According to r2SCAN, MgZrN2 (I41/amd) has a density of 5.21 g/cm³, an energy above competing phases of -112 meV/atom and a cohesive energy of 5.85 eV/atom.